| formula | symmetry | case | theory | remark | result |
|---|---|---|---|---|---|
| monoclinic Rh1 Ru2 | C2/c, No. 15 | - | DFT-PBEsol | - | density of states within about 0.2 eV of the Fermi energy 0.861 states/eV per atom; (ρλ)_avg over directions 6.536 10⁻¹⁶ Ω m² |
| tetragonal Al2 Mo5 V1 | P-4m2, No. 115 | - | rev-vdW-DF2 | - | density of states within about 0.2 eV of the Fermi energy 0.348 states/eV per atom |
| black phosphorus (P) | - | - | DFT (LDA) | - | density of states within about 0.2 eV of the Fermi energy 0.051 states/eV per atom |
| Ba2SrMg | F-43m | - | DFT-HSE06 | doubtful | density of states within about 0.2 eV of the Fermi energy 0.827 states/eV per atom; average Fermi velocity 2.952 10⁵ m/s |
| orthorhombic C1 N2 Nb1 W2 | Amm2, No. 38 | - | LDA (VWN) | - | density of states within about 0.2 eV of the Fermi energy 0.341 states/eV per atom |
| trigonal Al2 Co2 Si1 | P-3m1, No. 164 | +2% [0001] uniaxial strain | vdW-DF3-opt2 | - | density of states within about 0.2 eV of the Fermi energy 0.598 states/eV per atom; strain energy 3.497 meV atom⁻¹; uniaxial stress (tension positive) 4.696 GPa |
| cubic Al1 Pd1 | Pm-3m, No. 221 | in the PdCu lattice | DFT (LDA) | - | density of states within about 0.2 eV of the Fermi energy 0.294 states/eV per atom; average Fermi velocity 10.16 10⁵ m/s; direction-averaged Drude plasma frequency 8.524 eV; (ρλ)_avg over directions 7.485 10⁻¹⁶ Ω m² |
| BaAg2AlSn | Imm2 | - | DFT (LDA) | - | density of states within about 0.2 eV of the Fermi energy 0.475 states/eV per atom |
| hexagonal Al2 Ir1 Mg4 Pt1 | P-6m2, No. 187 | - | DFT (LDA) | - | density of states within about 0.2 eV of the Fermi energy 0.434 states/eV per atom |
| orthorhombic Cr2 Mo1 Nb2 Ta1 | Cmmm, No. 65 | biaxial ε∥ = +1.2%, (010) plane | DFT-HSE06 | - | density of states within about 0.2 eV of the Fermi energy 0.636 states/eV per atom; strain energy 5.899 meV atom⁻¹; average of the two in-plane principal stresses (tension taken as positive) 4.560 GPa |
| hexagonal Hf1 N2 Nb1 | P63/mmc, No. 194 | - | DFT-r2SCAN | doubtful | density of states within about 0.2 eV of the Fermi energy 0.488 states/eV per atom |
| β-PdCu | - | - | DFT-HSE06 | - | density of states within about 0.2 eV of the Fermi energy 0.216 states/eV per atom; average Fermi velocity 9.082 10⁵ m/s |
| trigonal Al1 Ir1 | P3m1, No. 156 | in the NiAl lattice | DFT (LDA) | - | density of states within about 0.2 eV of the Fermi energy 0.529 states/eV per atom |
| tetragonal Ge1 Hf2 | I4/mcm, No. 140 | +1% [110] uniaxial strain | DFT-r2SCAN | - | density of states within about 0.2 eV of the Fermi energy 0.318 states/eV per atom; strain energy 1.303 meV atom⁻¹; uniaxial stress (tension positive) 2.181 GPa |
| orthorhombic B4 Hf1 Zr1 | Pmmm, No. 47 | - | WC | - | density of states within about 0.2 eV of the Fermi energy 0.093 states/eV per atom |
| tetragonal Mg2 Pt1 Si1 Sr1 | I4mm, No. 107 | - | rMS-RPBEl | - | density of states within about 0.2 eV of the Fermi energy 0.381 states/eV per atom |
| trigonal Al2 La1 Si2 Y1 | P-3m1, No. 164 | in the CaLaAl2Si2 lattice | TM | - | density of states within about 0.2 eV of the Fermi energy 0.279 states/eV per atom |
| AgAuIn2 | Amm2 | on the lattice of AgZnIn2 | WC | - | density of states within about 0.2 eV of the Fermi energy 0.348 states/eV per atom |
| TiNb2Ta2N5 | P3m1 | on the lattice of TiNb2Mo2N5 | r2SCAN+SOC | - | density of states within about 0.2 eV of the Fermi energy 0.259 states/eV per atom |
| orthorhombic As1 Ru1 Sb1 | Pmn21, No. 31 | in the NiSbAs lattice | HSE12 | - | density of states within about 0.2 eV of the Fermi energy 0.493 states/eV per atom |
| MgYCu2Si2 | P-3m1 | - | SCAN | - | density of states within about 0.2 eV of the Fermi energy 0.336 states/eV per atom |
| gamma-TiAl | P4/mmm | - | DFT (LDA) | - | density of states within about 0.2 eV of the Fermi energy 0.895 states/eV per atom; average Fermi velocity 3.712 10⁵ m/s |
| trigonal Au1 Pd2 Sn2 | P3m1, No. 156 | - | DFT-HSE06 | - | density of states within about 0.2 eV of the Fermi energy 0.277 states/eV per atom |
| tetragonal Pt1 Ti1 Zn1 | P4mm, No. 99 | - | r2SCAN+rVV10 | - | density of states within about 0.2 eV of the Fermi energy 0.761 states/eV per atom |
| tetragonal Se4 W1 | P4/mcc, No. 124 | - | DFT-HSE06 | doubtful | density of states within about 0.2 eV of the Fermi energy 0.251 states/eV per atom |
| Hf2AuCu | P4/mmm | - | LDA+SOC | - | density of states within about 0.2 eV of the Fermi energy 1.127 states/eV per atom; average Fermi velocity 2.641 10⁵ m/s |
| Au2Te2S | C2/m | - | N12 | - | density of states within about 0.2 eV of the Fermi energy 0.254 states/eV per atom |
| W2Nb | Cmmm | on the lattice of W2Mo | OFR2 | - | density of states within about 0.2 eV of the Fermi energy 0.428 states/eV per atom |
| La2InGe | P4/mmm | - | DFT-PBEsol | - | density of states within about 0.2 eV of the Fermi energy 0.721 states/eV per atom; Hill shear modulus 29.81 GPa; VRH-averaged elastic modulus E 76.91 GPa; elastic stiffness c11 99.19 GPa; elastic stiffness c12 49.74 GPa; elastic stiffness c13 42.46 GPa |
| tetragonal Au3 Rh1 V4 | I4/mmm, No. 139 | - | HSE12 | doubtful: a missing or small moment may come from starting with too little spin, or none | density of states within about 0.2 eV of the Fermi energy 0.440 states/eV per atom |
| tetragonal Al1 Mg1 Pt2 | I4/mmm, No. 139 | in the MgPt2In lattice | r2SCAN+SOC | - | density of states within about 0.2 eV of the Fermi energy 0.231 states/eV per atom; average Fermi velocity 10.34 10⁵ m/s |
| hexagonal C1 Nb1 Ru1 Zr1 | P-6m2, No. 187 | - | DFT (LDA) | - | density of states within about 0.2 eV of the Fermi energy 0.591 states/eV per atom |